Simulation summary

| Formula | Symmetry | Case | Theory | Remark | Result |
|---|---|---|---|---|---|
| MoW2GeSi5 | Cm, No. 8 | - | PBEsol | - | D(E) averaged from about 0.2 eV below to about 0.2 eV above E_F 0.108 states/eV per atom |
| VSrSb2 | I4/mmm, No. 139 | lattice fixed to that of SrVBi2 | optB88-vdW | - | D(E) averaged from about 0.2 eV below to about 0.2 eV above E_F 0.642 states/eV per atom; largest single-site spin moment (m_max) 2.473 Bohr magnetons |
| 1T-niobium(IV) telluride | P-3m1, No. 164 | - | PBE+D3(BJ) | - | D(E) averaged from about 0.2 eV below to about 0.2 eV above E_F 0.651 states/eV per atom; mean carrier speed at the Fermi energy 4.613 10⁵ m/s |
| Ru6MoW | P-6m2, No. 187 | (11-20) biaxial strain, ε = -3% | PBE | - | D(E) averaged from about 0.2 eV below to about 0.2 eV above E_F 0.997 states/eV per atom; energy difference ΔE with respect to the unstrained lattice 49.25 meV/atom; mean in-plane normal stress in the tension-positive convention -18.47 GPa |
| L12 LaSn3 | Pm-3m | - | PBEsol | - | D(E) averaged from about 0.2 eV below to about 0.2 eV above E_F 0.583 states/eV per atom |
| PtIr3Ge2Si2 | Amm2 | on the lattice of PtNi3Ge2Si2 | PBE | - | D(E) averaged from about 0.2 eV below to about 0.2 eV above E_F 0.600 states/eV per atom |
| CrTi2B2 | P4/mbm, No. 127 | - | PBE | - | D(E) averaged from about 0.2 eV below to about 0.2 eV above E_F 0.570 states/eV per atom |
| Nb2TaTiN4 | P4/mmm, No. 123 | - | r2SCAN | - | D(E) averaged from about 0.2 eV below to about 0.2 eV above E_F 0.433 states/eV per atom |
| AlCo2CuO4 | C2/m, No. 12 | (001) biaxial strain, ε = -1% | PBE | - | D(E) averaged from about 0.2 eV below to about 0.2 eV above E_F 0.340 states/eV per atom; energy difference ΔE with respect to the unstrained lattice 2.371 meV/atom; mean in-plane normal stress in the tension-positive convention -3.537 GPa |
| SnTaS2Se2 | - | 2D sheet, under an in-plane biaxial strain of +0.8% | PBE | - | D(E) averaged from about 0.2 eV below to about 0.2 eV above E_F 0.404 states/eV per atom; energy difference ΔE with respect to the unstrained lattice 0.827 meV/atom; mean in-plane 2D stress (positive = tensile) 0.497 N/m |
| WNBr | P-6m2, No. 187 | - | r2SCAN | - | D(E) averaged from about 0.2 eV below to about 0.2 eV above E_F 0.805 states/eV per atom |
| CdMg2 | Cmcm, No. 63 | +2.4% strain along the [010] axis, no transverse cell relaxation | PBE | - | D(E) averaged from about 0.2 eV below to about 0.2 eV above E_F 0.339 states/eV per atom; energy difference ΔE with respect to the unstrained lattice 2.688 meV/atom; uniaxial tensile stress (negative in compression) 1.665 GPa |
| MoWNb | P3m1, No. 156 | at p = 2 GPa | PW91 | - | D(E) averaged from about 0.2 eV below to about 0.2 eV above E_F 0.499 states/eV per atom; mean carrier speed at the Fermi energy 7.778 10⁵ m/s |
| TaGe | I-4m2, No. 119 | lattice fixed to that of GaGe | PBE | - | D(E) averaged from about 0.2 eV below to about 0.2 eV above E_F 0.640 states/eV per atom |
| nickel monoxide | - | 2D sheet | PW91 | - | D(E) averaged from about 0.2 eV below to about 0.2 eV above E_F 0.659 states/eV per atom; electron spin polarization in an energy window around E_F -45.50 %; largest single-site spin moment (m_max) 0.939 Bohr magnetons |
| Al3NiPtMo | Amm2, No. 38 | uniaxial strain ε = +1.2% along [100] | PBEsol | - | D(E) averaged from about 0.2 eV below to about 0.2 eV above E_F 0.636 states/eV per atom; energy difference ΔE with respect to the unstrained lattice 0.381 meV/atom; uniaxial tensile stress (negative in compression) 1.181 GPa |
| zirconium monosilicide | P6_3/mmc, No. 194 | (0001) plane strained biaxially by +1.6%, remaining dimensions unchanged | LDA | doubtful: the k-mesh, or the interpolation on it, may be too coarse | D(E) averaged from about 0.2 eV below to about 0.2 eV above E_F 0.349 states/eV per atom; mean carrier speed at the Fermi energy 4.087 10⁵ m/s |
| TiNb2Ta2N5 | C2/m, No. 12 | - | PBEsol | - | D(E) averaged from about 0.2 eV below to about 0.2 eV above E_F 0.402 states/eV per atom |
| SnTiSe2Te2 | - | 2D sheet | r2SCAN | - | D(E) averaged from about 0.2 eV below to about 0.2 eV above E_F 0.186 states/eV per atom |
| Mo2NbTi | C2/m, No. 12 | - | PBE | - | D(E) averaged from about 0.2 eV below to about 0.2 eV above E_F 1.132 states/eV per atom; mean carrier speed at the Fermi energy 4.474 10⁵ m/s; G_VRH 55.01 GPa; Young's modulus (Voigt–Reuss–Hill average) 150.7 GPa; ν_VRH 0.370; longitudinal acoustic velocity (polycrystalline average) 5.630 km s⁻¹ |
| CsCl-type AuMg | - | - | LAK | - | D(E) averaged from about 0.2 eV below to about 0.2 eV above E_F 0.265 states/eV per atom; mean carrier speed at the Fermi energy 13.83 10⁵ m/s |
| Ni4SiGe | P-6m2, No. 187 | - | revPBE | - | D(E) averaged from about 0.2 eV below to about 0.2 eV above E_F 0.586 states/eV per atom |
| CGSe | P6_3/mmc, No. 194 | (0001) biaxial strain, ε = -3% | PBEsol | doubtful | D(E) averaged from about 0.2 eV below to about 0.2 eV above E_F 0.083 states/eV per atom |
| Ta3Nb3Pb2 | R32 | +2.4% biaxial strain in the (0001) plane | r2SCAN+rVV10 | - | D(E) averaged from about 0.2 eV below to about 0.2 eV above E_F 0.865 states/eV per atom |